Computed values

Task: estimate the unimolecular rate theory on CCSD(T)//PBE0-D3(BJ) result for gaseous Pt(PF3)4 (N2 bath gas at 100 Pa, reactant at 10 Pa) (remark: the same calculation in ωB97M-V missed its lab check on main-group rates).
Answer: log10 of the upper-bound overall first-order rate of one-step unimolecular decomposition in s⁻¹ at 100 °C 4.7